Computed values

ScAg8 in I4/mmm, neutral Ag vacancy (VAg) (next to 11 Ag and 1 Sc), 27-atom cell, Ag-rich by HSE06 hybrid DFT (remark: doubtful: it includes the strain energy of another functional's geometry) -> E_f 0.70 eV
Sc3Ge4 in Cmcm, neutral Ge interstitial (Ge_{i}), 42-atom cell, Ge-rich by r2SCAN+D3(BJ)-ATM (remark: doubtful: it includes the strain energy of another functional's geometry) -> E_f 1.63 eV
Ti2MoAl5 in P4/mmm, neutral Ti-on-Al antisite (next to 8 Al and 4 Mo), 32-atom cell, from the pure elements by DFT-LDA (remark: doubtful: it includes the strain energy of another functional's geometry) -> E_f -0.50 eV
Ta3Mo2Cr3N4 in P4mm, neutral Ta vacancy (VTa) (site 3 of 3), 48-atom cell, from the pure elements by r2SCAN+rVV10 (remark: doubtful) -> E_f 3.67 eV
Ca3Ag2Zn in Cmmm, neutral Ag vacancy (VAg), 24-atom cell, from the pure elements by r2SCAN meta-GGA -> E_f 0.72 eV
Cs5CuBi2 in R-3m, neutral antisite Bi on the Cu sublattice (BiCu), 32-atom cell, from the pure elements by r2SCAN+D4 -> E_f 0.23 eV
Na3Sr2CaSb2Bi in Amm2, neutral Bi vacancy, 36-atom cell, from the pure elements by DFT-LDA (remark: doubtful: it includes the strain energy of another functional's geometry) -> E_f 3.26 eV
Pt7Ni5 in P2/m, neutral Ni vacancy (next to 5 Ni and 7 Pt), 24-atom cell, Pt-rich by r2SCAN+rVV10 (remark: doubtful: it includes the strain energy of another functional's geometry) -> E_f 1.26 eV
NaLuPd6O8 in Pm-3, neutral Pd vacancy (VPd), 32-atom cell, from the pure elements by r2SCAN meta-GGA -> E_f 1.42 eV
BaZn3P3 in Pm-3n, neutral P vacancy (VP), 28-atom cell, from the pure elements by r2SCAN meta-GGA -> E_f 1.66 eV
MgY2S4 in Cmc21, neutral F interstitial, 42-atom cell, from the pure elements by r2SCAN+D3(BJ)-ATM -> E_f -1.91 eV
Al8PAs5Sb2 in Cm, neutral Al vacancy (VAl) (site 3 of 8), 32-atom cell, from the pure elements by r2SCAN meta-GGA -> E_f 4.36 eV
CaPd2P2 in P2/m, neutral antisite P on the Pd sublattice (PPd) (site 2 of 2), 30-atom cell, from the pure elements by r2SCAN meta-GGA -> E_f 2.39 eV
RbBeCl3 in C2/m, neutral H interstitial (H_{i}), 30-atom cell, from the pure elements by GGA-PBEsol -> E_f 2.41 eV
Cs2N3Br in P4/mbm, neutral Cs vacancy (VCs), 24-atom cell, from the pure elements by revTPSS (remark: doubtful: it includes the strain energy of another functional's geometry) -> E_f 3.92 eV
Ru2PtAl3 in Cmmm, neutral Al vacancy (14-fold site), 24-atom cell, from the pure elements by GGA-PBEsol -> E_f 4.54 eV
InGa3Al2As6 in Pm, neutral antisite As on the Ga sublattice (AsGa) (site 1 of 3), 48-atom cell, from the pure elements by SevenNet-0 (machine-learned potential) -> E_f 1.29 eV
NbW6Mo in P4/mmm, neutral W vacancy (VW) (site 2 of 3), 32-atom cell, from the pure elements by r2SCAN meta-GGA -> E_f 4.79 eV
WPO4F in C2/c, neutral O vacancy (site 1 of 2), 28-atom cell, from the pure elements by GGA-PBEsol -> E_f 3.64 eV
ordered Cd0.375Zn0.625Te in Pmm2, neutral antisite Zn on the Te sublattice (ZnTe) (site 2 of 6), 32-atom cell, from the pure elements by r2SCAN meta-GGA (remark: doubtful) -> E_f 3.42 eV
MgZn2Te3 in Cmc21, neutral Zn-on-Mg antisite, 24-atom cell, from the pure elements by r2SCAN meta-GGA -> E_f 1.00 eV
In5Ga2P2As5 in Imm2, neutral antisite As on the In sublattice (AsIn) (next to 3 As and 1 P), 28-atom cell, from the pure elements by r2SCAN meta-GGA (remark: doubtful: it includes the strain energy of another functional's geometry) -> E_f 2.08 eV
Zn3Sn2O7 in Cmc21, neutral Sn vacancy (VSn), 48-atom cell, from the pure elements by N12 (remark: doubtful: it includes the strain energy of another functional's geometry) -> E_f 10.48 eV
Ca2Zn6Si3 in P31m, neutral Zn vacancy (VZn) (4-fold site), 33-atom cell, from the pure elements by DFT-LDA (remark: doubtful: it includes the strain energy of another functional's geometry) -> E_f 1.44 eV